Calculated properties

tetragonal CsKNa2Mg4Bi4 (I4mm)
functional: DFT-HSE06
theoretical lowest direct bandgap: 0.692 eV
reciprocal of the direction-averaged inverse hole effective mass: 0.409 m₀

rhombohedral C5N4 (R3c), at 2 GPa
functional: DD-r2SCANH
theoretical lowest direct bandgap: 9.239 eV